First-principles data

crystal; case; method; result
the transition state of the gas-phase ligand exchange Mo(CH2CHCH2)Cp(CO)2 + SiH(CH3)3 → MoHCp(CO)2 + Si(CH2CHCH2)(CH3)3; singlet path; ωB97X-D3(BJ); "magnitude of the imaginary frequency 166 cm-1; Mo-Si distance (additional bond between the two reactants) 2.85 Å; Mo-Si Mayer bond order (additional bond between the two reactants) 0.34; total Hirshfeld charge on the first reactant's atoms 0.10 e"
transition state of the gas-phase oxidative addition Rh(C2H4)2(acac) + HBr → RhH(C2H4)2(acac)Br; "singlet path; acac: acetylacetonate"; ωB97X-D3(BJ); "magnitude of the imaginary frequency 471 cm-1; total Hirshfeld charge on the first reactant's atoms 0.23 e"